{"formula": "VPSiO", "sg": "Pmc2₁", "xc": "vdW-DF2", "remark": "not the ground state", "density of states N(E) averaged over approximately EF ± 0.2 eV [states/eV per atom]": 0.708, "spin polarization near the Fermi level [%]": 19.26, "highest spin magnetic moment among all atomic sites [μ_B]": 0.363}
{"formula": "Mo₇Al", "sg": "Fm-3m", "xc": "LDA", "remark": "doubtful", "density of states N(E) averaged over approximately EF ± 0.2 eV [states/eV per atom]": 1.021}
{"formula": "TaRe₂Ga", "sg": "P4/mmm", "xc": "r²SCAN+SOC", "density of states N(E) averaged over approximately EF ± 0.2 eV [states/eV per atom]": 0.752}
{"formula": "Ga2AlAs3", "sg": "F222", "case": "on the lattice of Ga2AlSb3", "xc": "r²SCAN-L", "density of states N(E) averaged over approximately EF ± 0.2 eV [states/eV per atom]": 0.404}
{"formula": "Ag₃Cu₅", "sg": "P2/m", "case": "(001) plane strained biaxially by +3%", "xc": "HLE17", "remark": "doubtful: the k-mesh, or the interpolation on it, may be too coarse", "density of states N(E) averaged over approximately EF ± 0.2 eV [states/eV per atom]": 0.266}
{"formula": "Sc₄Pt₃Zn", "sg": "P4/mmm", "case": "(001) plane strained biaxially by -1.6%", "xc": "PBEsol", "density of states N(E) averaged over approximately EF ± 0.2 eV [states/eV per atom]": 0.658, "mean in-plane stress (negative in compression) [GPa]": -3.035}
{"formula": "PtAgCuAl₅", "sg": "P3m1", "xc": "SCAN", "density of states N(E) averaged over approximately EF ± 0.2 eV [states/eV per atom]": 0.247}
{"formula": "Ni₄In₃Sn₂Sb", "sg": "P3m1", "case": "(0001) biaxial strain, ε∥ = -3.6%, ε⊥ = 0", "xc": "WC", "density of states N(E) averaged over approximately EF ± 0.2 eV [states/eV per atom]": 0.352}
{"formula": "TiPtCo₂", "sg": "P2₁/m", "xc": "BEEF-vdW", "density of states N(E) averaged over approximately EF ± 0.2 eV [states/eV per atom]": 0.959, "spin polarization near the Fermi level [%]": -44.38, "highest spin magnetic moment among all atomic sites [μ_B]": 1.317}
{"formula": "EuMg₅", "sg": "F-43m", "xc": "PBEsol", "remark": "doubtful", "density of states N(E) averaged over approximately EF ± 0.2 eV [states/eV per atom]": 0.963}
{"formula": "tungsten diphosphide", "sg": "Cmc2₁", "case": "[100]–[001] shear strain: +2.4%", "xc": "r2SCAN", "density of states N(E) averaged over approximately EF ± 0.2 eV [states/eV per atom]": 0.168, "E_strained − E_unstrained [meV atom⁻¹]": 4.382, "shear stress τ [GPa]": 3.941}
{"formula": "HfTiNbPb", "sg": "P4mm", "xc": "LDA", "density of states N(E) averaged over approximately EF ± 0.2 eV [states/eV per atom]": 0.702, "⟨vF⟩ [10⁵ m/s]": 3.740}
{"formula": "TiRhCu₂", "sg": "I4/mmm", "case": "uniaxial [100] strain of -1.5%", "xc": "BLYP", "density of states N(E) averaged over approximately EF ± 0.2 eV [states/eV per atom]": 0.474, "⟨vF⟩ [10⁵ m/s]": 3.513, "E_strained − E_unstrained [meV atom⁻¹]": 0.877, "uniaxial stress σ (positive in tension) [GPa]": -1.347}
{"formula": "IrCo₂Cu₂Al", "sg": "Imm2", "xc": "v2-sregTM", "density of states N(E) averaged over approximately EF ± 0.2 eV [states/eV per atom]": 0.816, "spin polarization near the Fermi level [%]": -36.20, "highest spin magnetic moment among all atomic sites [μ_B]": 1.518}
{"formula": "Sr₂IrCoSi₂", "sg": "P-4m2", "xc": "PBEsol+SOC", "density of states N(E) averaged over approximately EF ± 0.2 eV [states/eV per atom]": 0.537}
{"formula": "GaAl₂C", "sg": "R-3m", "xc": "vdW-DF3-opt2", "density of states N(E) averaged over approximately EF ± 0.2 eV [states/eV per atom]": 0.122}
{"formula": "VWMoMn", "sg": "P42/mmc", "case": "+1% uniaxial strain along [001]", "xc": "PBEsol", "density of states N(E) averaged over approximately EF ± 0.2 eV [states/eV per atom]": 0.495, "E_strained − E_unstrained [meV atom⁻¹]": 1.782, "uniaxial stress σ (positive in tension) [GPa]": 4.225}
{"formula": "Ir₃Pd", "sg": "Pmmn", "xc": "HSE06", "density of states N(E) averaged over approximately EF ± 0.2 eV [states/eV per atom]": 1.007}
{"formula": "FeB-type MnB", "sg": "Pnma", "case": "+0.75% uniaxial strain along [010]", "xc": "r2SCAN", "density of states N(E) averaged over approximately EF ± 0.2 eV [states/eV per atom]": 0.213, "spin polarization near the Fermi level [%]": -0.60, "highest spin magnetic moment among all atomic sites [μ_B]": 2.169}
{"formula": "Ag₃Sn", "sg": "P6₃/mmc", "xc": "SCAN+rVV10", "density of states N(E) averaged over approximately EF ± 0.2 eV [states/eV per atom]": 0.260}
{"formula": "BaMgAg", "sg": "P4/nmm", "xc": "WC", "density of states N(E) averaged over approximately EF ± 0.2 eV [states/eV per atom]": 0.771, "second-order elastic constant C12 [GPa]": 24.30}
{"formula": "Ni₂CdZn₂Se₅", "sg": "I-4m2", "xc": "r2SCAN", "density of states N(E) averaged over approximately EF ± 0.2 eV [states/eV per atom]": 0.553}
{"formula": "Sc₃CuPd", "sg": "P2/m", "xc": "SCAN", "density of states N(E) averaged over approximately EF ± 0.2 eV [states/eV per atom]": 0.845}
{"formula": "TiCrP", "sg": "P-62m", "xc": "HSE06", "density of states N(E) averaged over approximately EF ± 0.2 eV [states/eV per atom]": 0.325}